{"compound": "ordered Si0.5Ge0.5OS", "space_group": "Cmmm", "method": "MACE-MPA-0 (machine-learned potential)", "E_f [eV atom⁻¹]": -1.0}
{"compound": "tetragonal PbTiO3", "space_group": "P4mm", "expt.": "formation enthalpy = -1198.7 kJ/mol (macedonite, 298.15 K)", "method": "revPBE", "remark": "doubtful: it includes the strain energy of another functional's geometry", "E_f [eV atom⁻¹]": -2.1}
{"compound": "GaAl2BAs4", "space_group": "Pm", "method": "MACE-MPA-0+D3(BJ) (machine-learned potential)", "E_f [eV atom⁻¹]": -0.1}
{"compound": "Mn2Co3Ni3", "space_group": "P-4m2", "method": "MACE-MPA-0 (machine-learned potential)", "E_f [eV atom⁻¹]": 0.0}
{"compound": "ordered CdSe0.2Te0.8", "space_group": "I4/mmm", "method": "PBEsol", "E_f [eV atom⁻¹]": -0.3}
{"compound": "Hg2Cd2O3Se", "space_group": "P4/mmm", "method": "PBEsol", "E_f [eV atom⁻¹]": -0.4}
{"compound": "Tl2InScF6", "space_group": "Fm-3m", "method": "PET-MAD-S 1.6 (machine-learned potential)", "E_f [eV atom⁻¹]": -2.8}
{"compound": "FeGeSSe", "space_group": "Pmc2_1", "method": "PBEsol", "remark": "not the ground state", "E_f [eV atom⁻¹]": 0.0}
{"compound": "Ge2BiAsTe5", "space_group": "P3m1", "method": "PET-OMat-S (machine-learned potential)", "remark": "doubtful: it includes the strain energy of another functional's geometry", "E_f [eV atom⁻¹]": -0.1}
{"compound": "Ge3C", "space_group": "P-4m2", "method": "PBEsol", "E_f [eV atom⁻¹]": 0.5}
{"compound": "La3AlO6", "space_group": "R32", "method": "SevenNet-l3i5 (machine-learned potential)", "E_f [eV atom⁻¹]": -3.2}
{"compound": "InGa2PAs2", "space_group": "I-4m2", "method": "PET-MAD-S 1.6 (machine-learned potential)", "E_f [eV atom⁻¹]": -0.4}
{"compound": "Si3GeSn2", "space_group": "F222", "method": "r²SCAN", "E_f [eV atom⁻¹]": 0.4}
{"compound": "KTe2O6", "space_group": "Fd-3m", "method": "MACE-MPA-0 (machine-learned potential)", "E_f [eV atom⁻¹]": -1.3}
{"compound": "HfZrSe4", "space_group": "Cmmm", "method": "PBEsol", "E_f [eV atom⁻¹]": -1.2}
{"compound": "Cu2BrI", "space_group": "P3m1", "method": "PBE+D3(BJ)", "remark": "doubtful: it includes the strain energy of another functional's geometry", "E_f [eV atom⁻¹]": -0.3}